First-principles data

crystal  system  method  remark  O 1s core-level shift with respect to Mo-bound O in gaseous MoO2Cl2 [eV]
hydroxylated rutile SnO2(110), with 4.7 terminal OH and 4.7 bridging OH per nm²  O atom (in ClMoO2; bonded to Mo; accepting an H bond from O; one of 2 alike) of the adsorbed product of the step O-H* + MoO2Cl2 → O-MoO2Cl* + HCl, coverage = 0.78/nm2  PBEsol ΔSCF on r2SCAN+rVV10 geometries  not checked against measurements; the product may have lower forms  -2.49